Calculated properties

r²SCAN predicts that DyPdSb [P63mc] has a formation energy of -1.2 eV/atom.

r2SCAN+rVV10 gives NaLiLa7Co4Zn4B4 [I4mm] a formation energy of -0.3 eV/atom.

r²SCAN gives the (011) facet of Sr4GeN4 [C2/c] (remark: perhaps lowered by a distortion) a surface energy σ of 0.7 J/m2.

r2SCAN+rVV10 gives Bi3O4I [P4/mmm] a modulus of elasticity in shear of 39 GPa and a Young's modulus of elasticity of 98 GPa.

r²SCAN predicts that Mn2RhTe2 [P-4m2] has a formation energy of -0.4 eV/atom.

r2SCAN+U predicts that Cu2NiTi3O8 [P4_332] has a formation energy of -2.4 eV/atom.

r²SCAN gives ScInTe2 [R-3m] a mass density of 5.59 g/cm³, a cohesive energy (E_coh) of 3.74 eV/atom and a DOS at the Fermi level of 0.103 per eV per atom.

r²SCAN gives the (21-30) facet of ZrVZn4 [P6_3mc] a surface energy σ of 1.8 J/m2.

GGA-PBEsol predicts that Zr2GeSiTe2 [P-4m2] has a bulk elastic modulus of 72 GPa.

r²SCAN predicts that the (105) facet of LuRu2Si2 [I4/mmm] has a surface energy σ of 1.9 J/m2.

r2SCAN+rVV10 predicts that CsCoGaRuO6 [C222_1] has a mass density of 4.89 g/cm³, an energy above the convex hull of competing phases of 54 meV per atom and a cohesive energy (E_coh) of 4.81 eV/atom.

RPBE predicts that the (110) surface of MnRh3IrGa3 [Fd-3m] (slab: large) has an O adsorption energy (RPBE) of 0.40 eV.